Simulation summary

r2SCAN+rVV10 gives zinc selenite (C2/m) an exfoliation energy normalised by in-plane area of 14.3 meV/Å², an energy per atom required to isolate a layer from the bulk of 31 meV atom⁻¹, an exfoliation energy relative to a lower-energy bulk stacking of 17.6 meV/Å² and a monolayer ionization energy of 5.80 eV.
r²SCAN predicts that the (001) facet of NiTb3Si2 (Pnma) (terminated by Tb over Si) has a scalar surface stress ½ Tr f (positive if tensile) of 1.0 N/m.